Computed values

Crystal	Theory	Electron barrier height [eV]
Pb(001)/LiNbO3(11−20) (lithium niobate type)	r2SCAN+rVV10 with HSE06 band edges	0.677